{"compound": "gas-phase abstraction Rh(EtCp)(chd) + CH3 → Rh(cyclo[CH2CHCHCHCHCH])(EtCp) + CH4", "system": "chd: 1,3-cyclohexadiene", "method": "ωB97X-D3(BJ)", "q_Hirshfeld(Rh) in product 1 [e]": 0.30, "length of the new carbon–hydrogen bond in the second reaction product [Å]": 1.10, "MBO(C–H) for the new bond in the second product": 1.00, "Hirshfeld partial charge q(C) in the second product [e]": -0.17}